{"compound": "Co2Ni3Si10", "space_group": "C2/m, No. 12", "system": "-2% biaxial strain in the (001) plane", "method": "PBE", "DOS within ~0.4 eV of E_F [states/eV per atom]": 0.176, "elastic strain energy [meV atom⁻¹]": 9.155, "average in-plane normal stress (+ tensile, − compressive) [GPa]": -5.705}
{"compound": "C5Si7", "space_group": "P3m1", "method": "GFN1-xTB (tight binding)", "DOS within ~0.4 eV of E_F [states/eV per atom]": 0.149}
{"compound": "Pb3C2Ge", "space_group": "Cmc21, No. 36", "method": "PBE", "DOS within ~0.4 eV of E_F [states/eV per atom]": 0.361}
{"compound": "MnFe2PtNi8", "space_group": "Pmmm, No. 47", "method": "PBE", "DOS within ~0.4 eV of E_F [states/eV per atom]": 0.824, "spin polarization near E_F [%]": -30.75, "largest local spin magnetic moment μ_spin [μB]": 3.161}
{"compound": "RuIrCu6Al8", "space_group": "Cmmm, No. 65", "system": "+1% uniaxial strain along [100], other dimensions held", "method": "PBE", "DOS within ~0.4 eV of E_F [states/eV per atom]": 0.305, "elastic strain energy [meV atom⁻¹]": 0.760, "uniaxial tensile stress (negative in compression) [GPa]": 1.805}
{"compound": "WTa5Cr2N8", "space_group": "C2/m, No. 12", "system": "no spin", "method": "r2SCAN", "DOS within ~0.4 eV of E_F [states/eV per atom]": 0.432, "energy relative to the FM-initialized state [meV per Cr atom]": 351.7}
{"compound": "Ta2Si2CGe3", "space_group": "Cmm2, No. 35", "system": "at 4 GPa", "method": "r2SCAN", "DOS within ~0.4 eV of E_F [states/eV per atom]": 0.378}
{"compound": "Ni9Al3C", "space_group": "P4/mmm, No. 123", "system": "+2.4% biaxial strain in the (001) plane", "method": "WC", "remark": "doubtful: the average over energy may be far from the value at the Fermi level itself, and can even change the other way", "DOS within ~0.4 eV of E_F [states/eV per atom]": 0.643}